{"compound": "ZrCl", "space_group": "R-3m, No. 166", "method": "optB86b-vdW", "mass density [g/cm^3]": 4.69, "decomposition energy (negative if stable) [meV/atom]": -32, "density of states at the Fermi level [per eV per atom]": 0.27}